When Hf2Ta2WC5 (Imm2) is calculated with PET-MAD-S 1.6 (machine-learned potential), the atomic volume is 11.4 Å^3/atom.
When the (010) surface of TiGeO4 (Cmmm) (16.3 Å film) is calculated with PBE, the computed energy band gap is 1.08 eV.
We ran PBE0@PBE on the (100) face of ordered Si0.5Ge0.5 (I-4m2) (3.9 Å film, hydrogen-capped) and found that its ionization potential is 5.73 eV.
We ran r2SCAN on the (100) face of Hf6CN5 (C2/m) (20.3 Å film) and found that its surface energy per unit area is 1.54 J m-2.